Formula & Symmetry & Functional & Softest optical mode frequency at q = 0 (negative if unstable) [cm^-1] & Mean κ$_{lat}$ (T = 300 K) [W/mK] & Direction-averaged lattice contribution to the thermal conductivity at room temperature with every element isotopically pure [W/mK] \\
\hline
orthorhombic Ga$_{2}$AlP$_{3}$ & C222 & r2SCAN & 103.8 & 44.10 & 45.06 \\